Formula	Symmetry	Method	Result
cubic FeCoAc2O6	Fm-3m	r2SCAN+U	volumetric mass density 9.20 g/cc; ΔE vs. competing phases -3 meV atom⁻¹
monoclinic BePO2N	Cc	r2SCAN+rVV10	volumetric mass density 2.84 g/cc; ΔE vs. competing phases -18 meV atom⁻¹; cohesive energy per atom 5.71 eV per atom
LuBr3	R-3	a calculation of effective masses (r2SCAN on HSE06+D3's structure, without spin-orbit coupling)	average hole effective mass 1.22 m_0; electron density-of-states effective mass 5.72 m_0; smallest principal value of the conduction-band effective mass tensor 0.98 m_0; heaviest principal electron mass 16.56 m_0; energy of the next band above the CBM at the same k-point, relative to the CBM 0.44 eV; DOS effective mass md* for holes 1.78 m_0
Rb2NaInF6	Fm-3m	r²SCAN	volumetric mass density 4.33 g/cc; ΔE vs. competing phases -49 meV atom⁻¹; cohesive energy per atom 4.04 eV per atom